DFT results

DFT-HSE06 run on monoclinic hafnium dioxide, complex of substitutional carbon on the oxygen site and substitutional titanium on the hafnium site (C_O–Ti_Hf), charge +1, spin 1/2, on the O site with 3 Hf at a mean 2.08 Å, about C1 symmetry, nucleus: O with 2 Hf at 2.01 to 2.02 Å and 1 Ti at 2.23 Å, 2.59 Å from the atom with the most spin (remark: this charge is never the stable one) finished: principal component of A(¹⁷O) with the smallest absolute value = -4.39 MHz, ¹⁷O A-tensor eigenvalue of intermediate magnitude = -4.74 MHz, largest-magnitude principal value of the ¹⁷O hyperfine tensor = -21.6 MHz, core spin-polarisation contribution to A_iso(¹⁷O) = 4.36 MHz